First-principles data

compound & symmetry & theory & density of states within about 0.4 eV of the Fermi level [states/eV per atom] & spin polarisation near the Fermi level [%] & largest spin moment on one atom [μB] \\
\hline
trigonal ordered MoVS$_{1.5}$Te$_{2.5}$ & P3m1 & HSE06 & 0.140 & 3.22 & 1.626 \\